Calculated properties

* amorphous InGaZnO4 of low density (5.24 g/cm³), O atom (bonded to 1 In, 1 Ga and 1 Zn; 3.71 Å from the defect) at an O vacancy holding one H (charge +1; as H on metal; the missing O was bonded to 1 In, 1 Ga and 1 Zn; nearest metals In at 2.1 Å, Zn at 2.4 Å, Ga at 3.3 Å, In at 3.5 Å and Zn at 3.7 Å): r2SCAN meta-GGA (remark: not checked against measurements; a learned potential made the glass; includes a lasting rearrangement of the glass; without the cell's charged background, about 0.2 eV higher per unit of positive charge; with the core hole its sign may differ) O 1s binding energy shift in the initial-state approximation, relative to the O mean in the pristine film 0.08 eV, ΔEB(O 1s, initial state) with respect to the same site in the defect-free cell 0.02 eV